formula; space group; system; method; remark; result; lab value
SnSiC2; P-4m2; -; PBEsol; -; "unit-cell edge length a 3.304 Å; c lattice constant 4.719 Å; mass density 5.505 g/cm³; average nearest-neighbor distance 1.982 Å; mean nearest-neighbour (NN) distance of silicon for a coordination number of 4 1.928 Å"; -
TaSe2; -; sheet, two layers, parallel, Se over a hollow; LDA; -; density of electronic states g(E) within roughly 0.2 eV on either side of the Fermi level 0.800 states/eV per atom; -
In2AlGaAsSb3; Pm; 2 + 2 superlattice; MACE-MPA-0+D3(BJ) (machine-learned potential); -; formation energy per atom -0.10 eV per atom; -
orthorhombic ordered Hf0.5Zr0.5VSiGe; Pmm2, No. 25; superlattice period 1 + 1; LDA; -; formation energy per atom -0.36 eV per atom; -
orthorhombic ordered LaPtSi0.5Ge0.5; Pmm2, No. 25; superlattice period 2 + 2; PET-OMat-S (machine-learned potential); -; formation energy per atom -1.13 eV per atom; -
rhombohedral Pb2CSi; R3m, No. 160; -; WC; -; cell volume per atom 24.6 Å³/atom; -
InS; -; atomically thin sheet, 2L, θ = 180°, S-over-hollow registry; r2SCAN+D3(BJ); -; E_vac − E_VBM 6.34 eV; -
PtSe2; -; atomically thin sheet; PBE+D3(BJ); -; calculated electronic band gap 1.32 eV; -
H2CaCdO2Cl2; P3m1; 1 + 1 superlattice; PBE; -; formation energy per atom -1.62 eV per atom; -
Bi2Se3; -; sheet, two layers, parallel, Se over Se; PBE+D3(BJ); -; "unit-cell edge length a 4.114 Å; average nearest-neighbor distance 2.898 Å; thickness d from the bottommost to the topmost atom 17.58 Å; vertical separation of the two layer centers 10.53 Å"; -
TlGaSeTe; -; atomically thin sheet; PBE+D3(BJ); doubtful; work function Φ 4.58 eV; -
hexagonal LiScSeS; P-6m2, No. 187; superlattice period 1 + 1; PET-MAD-S 1.6 (machine-learned potential); -; bulk modulus K 57 GPa; -
zinc-blende AlAs; F-43m; -; r2SCAN; -; "calculated Vickers hardness (empirical relation) 6.834 GPa; v_L (polycrystal) 6.081 km s⁻¹; transverse acoustic velocity v_T in polycrystalline form 3.497 km s⁻¹; Debye temperature derived from elastic moduli 407.4 K"; microindentation hardness 5 GPa (sphalerite, 50 g load), longitudinal speed of sound 5.7 km/s (approximate, derived from GaAs/AlAs superlattice line frequencies with elastic model, along growth axis, Raman folded acoustic phonons), Debye temperature 417 K (sphalerite)
InGaAl2P4; Pm; 2 + 2 superlattice; GFN1-xTB (tight binding); -; cell volume per atom 22.7 Å³/atom; -
tetragonal ordered Mg0.5Zn0.5O; P4/mmm, No. 123; -; LDA; -; "unit-cell edge length a 2.970 Å; c lattice constant 4.190 Å; mass density 5.469 g/cm³; average nearest-neighbor distance 2.095 Å; mean nearest-neighbour (NN) distance of magnesium for a coordination number of 6 2.098 Å"; -
orthorhombic MnNiAs; Pmm2, No. 25; -; PBEsol; -; magnetization M 0.72 μ_B/atom; -
trigonal VCrMo2N4; P-3m1, No. 164; superlattice period 1 + 1; LDA; doubtful; density of electronic states g(E) within roughly 0.4 eV on either side of the Fermi level 0.583 states/eV per atom; -
MoTe2; -; atomically thin sheet, 2L, θ = 180°, Te-over-hollow registry; LDA; -; calculated electronic band gap 1.11 eV; -
FeCoPdNi; Pmmm; -; PET-OMat-S (machine-learned potential); -; formation energy per atom -0.03 eV per atom; -
WS2; -; atomically thin sheet, bilayer, parallel stacking, S over S; PBEsol0; -; EA 3.41 eV; -
vacancy-ordered double perovskite Rb2SnCl6; Fm-3m; -; LDA; doubtful: it includes the strain energy of another functional's geometry; formation energy per atom -1.69 eV per atom; formation enthalpy -1529 kJ/mol, or -1.761 eV/atom (single crystal, 298 K)
Ti2Te2P; -; atomically thin sheet; rev-vdW-DF2; -; density of electronic states g(E) within roughly 0.2 eV on either side of the Fermi level 0.486 states/eV per atom; -
wurtzite AlN; P63mc; -; HSE06@PBE; -; calculated electronic band gap 5.39 eV; band gap 6.3 eV (direct)
InAlP2; Pmc21; -; GFN1-xTB (tight binding); -; cell volume per atom 23.7 Å³/atom; -